Simulation summary

| Compound | Case | Functional | Remark | Energy change from the stoichiometric interface (relative to O2 at 0 K, uncorrected) [eV per O added] |
|---|---|---|---|---|
| orthorhombic (Pca2_1) Hf0.5Zr0.5O2(001) ferroelectric capacitor with N-terminated TiN(111) electrodes at zero bias | 8 cation planes thick, ordered alloy, rock-salt TiN strained to fit the film, abrupt single-domain model, polarization counted from cubic fluorite, with 1 O added for each outermost cation at its top interface, polarized away from the top interface | LDA on r2SCAN+rVV10 geometries | not checked against measurements; an electrode reconstructed; an electrode reconstructed in the reference capacitor; includes any change in the interface's reconstruction | -2.77 |
| orthorhombic (Pca2_1) Hf0.5Zr0.5O2(001) ferroelectric capacitor with O-terminated RuO2(100) electrodes at zero bias | 8 cation planes thick, ordered alloy, rutile RuO2 strained to fit the film, abrupt single-domain model, polarization counted from cubic fluorite, with 1 O added for each outermost cation at its top interface, polarized toward the top interface | r2SCAN+rVV10 | not checked against measurements; an energy is sensitive to spin; the reference film became distorted at an interface; includes any change in the interface's reconstruction | -0.13 |